Calculated properties

* CaAs₂ in Pnma, orthorhombic, (010) surface plane, 7.6 Å film: DFT (r2SCAN) calculated Eg 1.05 eV
* TiV5Pt2 in P-4m2: MACE-MPA-0 (machine-learned potential) G_VRH 82.31 GPa, Young's modulus (Voigt–Reuss–Hill average) 214.5 GPa, highest Gamma-point phonon wavenumber of the calculated cell 272.1 cm⁻¹, ΔH_mix relative to Ti₃Pt (Pm3̄n) and V₃Pt (Pm3̄n) 1.368 meV per atom, Poisson's ratio from the Hill-averaged bulk and shear moduli 0.303, vL (polycrystal) 5.378 km s⁻¹
* ordered Ga₀.₅Al₀.₅As₀.₁₂₅P₀.₁₂₅Sb₀.₇₅ in Cm, monoclinic: MS1 (remark: doubtful: it includes the strain energy of another functional's geometry) E_form -0.19 eV per atom
* SrS2O6, Cl substituting for S in a sheet, 7.14% Cl: HISS ionisation energy 7.63 eV